r2SCAN+rVV10 gives C$_{5}$H$_{6}$N$_{3}$Br in P$\bar{1}$, No. 2 a bulk-to-shear modulus ratio of 2.52, a v$_{l}$ of 2.92 km s⁻¹, a shear wave velocity of 1.49 km s⁻¹, a v$_{m}$ of 1.67 km s⁻¹, a θ$_{Debye}$ of 225 K and a lower limit of lattice thermal conductivity of 0.67 W/(m·K).
DFT-r2SCAN predicts that Sc$_{3}$O$_{3}$(PO$_{4}$) in R3m, No. 160 has a bulk-to-shear modulus ratio of 3.43, a v$_{l}$ of 7.42 km s⁻¹, a shear wave velocity of 3.40 km s⁻¹, a v$_{m}$ of 3.83 km s⁻¹, a θ$_{Debye}$ of 484 K and a lower limit of lattice thermal conductivity of 1.4 W/(m·K).
DFT-r2SCAN gives PtInGe in P4/nmm (remark: metallic, and in good metals electrons carry most of the heat) a bulk-to-shear modulus ratio of 4.00, a v$_{l}$ of 3.81 km s⁻¹, a shear wave velocity of 1.65 km s⁻¹, a v$_{m}$ of 1.87 km s⁻¹, a θ$_{Debye}$ of 205 K and a lower limit of lattice thermal conductivity of 0.54 W/(m·K).
DFT-r2SCAN gives Y$_{5}$Si$_{4}$ in P2$_{1}$/c, No. 14 (remark: metallic, and in good metals electrons carry most of the heat) a bulk-to-shear modulus ratio of 1.73, a v$_{l}$ of 5.55 km s⁻¹, a shear wave velocity of 3.17 km s⁻¹, a v$_{m}$ of 3.53 km s⁻¹, a θ$_{Debye}$ of 367 K and a lower limit of lattice thermal conductivity of 0.81 W/(m·K).
DFT-r2SCAN gives Sr$_{3}$Pt$_{7}$Zn$_{2}$ in R$\bar{3}$m, No. 166 (remark: metallic, and in good metals electrons carry most of the heat) a bulk-to-shear modulus ratio of 2.36, a v$_{l}$ of 4.02 km s⁻¹, a shear wave velocity of 2.09 km s⁻¹, a v$_{m}$ of 2.34 km s⁻¹, a θ$_{Debye}$ of 261 K and a lower limit of lattice thermal conductivity of 0.64 W/(m·K).
r2SCAN+rVV10 predicts that Y4BiAsTe2 in P2/m (remark: metallic, and in good metals electrons carry most of the heat) has a bulk-to-shear modulus ratio of 1.67, a v$_{l}$ of 4.33 km s⁻¹, a shear wave velocity of 2.50 km s⁻¹, a v$_{m}$ of 2.77 km s⁻¹, a θ$_{Debye}$ of 271 K and a lower limit of lattice thermal conductivity of 0.56 W/(m·K).
DFT-r2SCAN gives Np(PO$_{4}$)F in P2$_{1}$/c, No. 14 a bulk-to-shear modulus ratio of 2.54, a v$_{l}$ of 5.42 km s⁻¹, a shear wave velocity of 2.75 km s⁻¹, a v$_{m}$ of 3.09 km s⁻¹, a θ$_{Debye}$ of 385 K and a lower limit of lattice thermal conductivity of 1.1 W/(m·K).
r2SCAN+U predicts that SrCo4O8 in C2/m has a bulk-to-shear modulus ratio of 1.91, a v$_{l}$ of 6.09 km s⁻¹, a shear wave velocity of 3.38 km s⁻¹, a v$_{m}$ of 3.77 km s⁻¹, a θ$_{Debye}$ of 486 K and a lower limit of lattice thermal conductivity of 1.3 W/(m·K).